First-principles data

IrO2 (space group P4_2/mnm), K_{Ir} center / RPBE on r2SCAN geometries (remark: not checked against measurements) / solution energy of K relative to bulk K and bulk Ir: 2.08 eV